Simulation summary

Q: What does r²SCAN give for Cu$_{4}$Sc$_{2}$Y$_{2}$O$_{4}$TeSe$_{3}$ [I4mm] (remark: doubtful)?
A: The hole mass (harmonic mean over directions) is 0.636 m_e.

Q: What does HSE06 give for the $\mathrm{Zr_{Nb}}$ defect in NbTaHf [P3m1] (on 1 of 9 sublattice sites)?
A: The density of states within about 0.4 eV of the Fermi level is 0.929 states/eV per atom.

Task: estimate the r²SCAN+rVV10+SOC result for Ti$_{2}$WSiC$_{4}$(11$\bar{2}$0) [P3m1] (d$_{slab}$ = 8.1 Å).
Answer: density of states within about 0.2 eV of the Fermi level 0.385 states/eV per atom

Task: estimate the r²SCAN+SOC result for the $\mathrm{Pb_{In}}$ defect in GaInB$_{2}$P$_{4}$ [Amm2] (on 1 of 4 sublattice sites) (remark: doubtful: it includes the strain energy of another functional's geometry).
Answer: substitution energy 2.16 eV

Task: estimate the r²SCAN result for the $\mathrm{Hf_{Ta}}$ defect in Mn$_{3}$Ta$_{2}$Ge [R$\bar{3}$m] (on 1 of 8 sublattice sites).
Answer: substitution energy -0.18 eV

Q: What does BLYP give for Ti2NiAl [P4/mmm]?
A: The density of states within about 0.4 eV of the Fermi level is 1.094 states/eV per atom.

Task: estimate the BEEF-vdW result for a (311) slab of Sn$_{2}$Ir (thickness ~8 Å, Ge replacing the outermost Sn atoms).
Answer: work function 4.77 eV

Q: What does PBEsol give for Mn substituting for Fe (next to 8 Fe) in Fe5Si3 [Im-3m] (10% Mn)?
A: The density of states within about 0.4 eV of the Fermi level is 0.572 states/eV per atom, the spin polarisation near the Fermi level is 33.41 %, the net spin moment of the cell is 6.869 μB and the largest spin moment on one atom is 2.555 μB.

Task: estimate the r²SCAN+rVV10 result for Fe$_{2}$Ti$_{5}$Ta [P$\bar{4}$m2].
Answer: formation energy 0.10 eV/atom

Q: What does HSE06 give for MgHf2Ir3 [P4/mmm] (remark: doubtful: it includes the strain energy of another functional's geometry)?
A: The formation energy is -0.94 eV/atom.

Q: What does vdW-DF3-opt1 give for the $\mathrm{Xe_{i}}^{0}$ defect in Al$_{3}$Pd$_{5}$ [P6$_{3}$/mcm] (32-atom simulation cell)?
A: The density of states within about 0.4 eV of the Fermi level is 0.293 states/eV per atom.

Task: estimate the HSE06 result for AlY$_{6}$Sb$_{2}$(10$\bar{1}$0) [P$\bar{6}$2m] (d$_{slab}$ = 21.2 Å) (remark: doubtful: it includes the strain energy of another functional's geometry).
Answer: surface energy 0.85 J/m2

Task: estimate the HSE06+D3(BJ) result for RuSe$_{2}$ [C2/m].
Answer: calculated gap between filled and empty levels 0.139 eV and calculated widest gap near the Fermi level 0.545 eV
When RuSe2 (pyrite, Pa-3) is measured, the optical gap is 1.0 eV (polycrystal).

Q: What does PET-OMat-S (machine-learned potential) give for In$_{3}$AgIr$_{2}$Y$_{3}$(10$\bar{1}$0) [P$\bar{6}$2m] (d$_{slab}$ = 6.6 Å)?
A: The surface energy is 1.13 J/m2.

Task: estimate the HSE06 result for OsBaF$_{6}$(11$\bar{2}$0) [R$\bar{3}$m] (d$_{slab}$ = 11.3 Å).
Answer: net magnetic moment 0.25 μB/atom

Q: What does vdW-DF-C09 give for GaZnMg$_{4}$ [P4/mmm] (remark: doubtful: it includes the strain energy of another functional's geometry)?
A: The formation energy is -0.04 eV/atom.

Q: What does optB88-vdW give for the (111) surface of Te [Pm-3m] (10.9 Å film) (remark: doubtful: it includes the strain energy of another functional's geometry)?
A: The surface energy is 0.40 J/m2.

Task: estimate the PBEsol result for the (001) surface of SbVO4 [P21/c] (10.3 Å film) (remark: not the ground state).
Answer: mean distance to the nearest neighbour 1.878 Å, distance between the film's outermost nuclei 9.049 Å and shortest distance between two atoms 1.687 Å

Q: What does PBEsol give for L10 NiCo [P4/mmm]?
A: The density of states within about 0.2 eV of the Fermi level is 1.107 states/eV per atom, the mean Fermi velocity is 3.356 10⁵ m/s, the spin polarisation near the Fermi level is -73.30 % and the largest spin moment on one atom is 1.650 μB.
Measurements on NiCo (Fm-3m) find an ordered moment of 1.8 μB (for Co, neutron diffraction).

Q: What does optB88-vdW give for Zn substituting for Si in ZrPdSi [Pnma] (25% Zn)?
A: The calculated gap between filled and empty levels is 0.000 eV.

Q: What does v2-sregTM give for the (100) surface of Ba2TiSe4 [I4/mmm] (12.3 Å film) (remark: doubtful: the cell's symmetry or starting geometry may have kept it from a lower structure)?
A: The electron affinity is 4.28 eV.

Q: What does PET-MAD-S 1.6 (machine-learned potential) give for the $\mathrm{P_{As}}$ defect in Ni$_{5}$SiAs [P4/mmm] (on 1 of 4 sublattice sites)?
A: The substitution energy is -0.88 eV.

Q: What does HSE06 give for H2PbAlO2F3 [P-1]?
A: The calculated smallest direct gap is 6.103 eV.

Task: estimate the PET-MAD-S 1.6 (machine-learned potential) result for AgAuZr$_{2}$(100) [I4/mmm] (d$_{slab}$ = 8.5 Å).
Answer: surface energy 1.56 J/m2

Task: estimate the HSE06 result for SnAlBaH(11$\bar{2}$0) [P3m1] (d$_{slab}$ = 11.4 Å).
Answer: calculated smallest direct gap 1.018 eV

Task: estimate the HSE06 result for the $\mathrm{Zn_{Ge}}$ defect in Mo$_{2}$W$_{3}$Ge$_{2}$Si$_{8}$ [C2/m] (on 1 of 6 sublattice sites).
Answer: density of states within about 0.4 eV of the Fermi level 0.173 states/eV per atom

Task: estimate the r²SCAN+D4 result for the $\mathrm{V_{P}}^{0}$ defect (site 6 of 8) in AlGa$_{5}$In$_{2}$P$_{8}$ [P3m1] (48-atom simulation cell).
Answer: largest spin moment on one atom 0.098 μB

Q: What does r²SCAN give for CuLaO$_{3}$(010) [Ama2] (d$_{slab}$ = 12.7 Å)?
A: The electron affinity is 4.00 eV.

Q: What does HSE06 give for Zn$_{3}$CdS$_{3}$Te(010) [Cm] (d$_{slab}$ = 9.9 Å)?
A: The surface energy is 0.16 J/m2.

Q: What does PET-OMat-S (machine-learned potential) give for the $\mathrm{V_{Fe}}^{0}$ defect in NiFeBaP$_{2}$ [C2] (30-site supercell, all Δμ = 0 relative to the elemental phases)?
A: The formation energy is 1.51 eV.

Q: What does HSE06 give for Sc substituting for Nb (site 1 of 2) in HfNb3C4 [Cmmm] (1 in 12)?
A: The density of states within about 0.4 eV of the Fermi level is 0.249 states/eV per atom.

Q: What does HSE06 give for SnInCu(101) [P4$_{2}$/mmc] (d$_{slab}$ = 14.6 Å)?
A: The calculated band gap is 0.00 eV.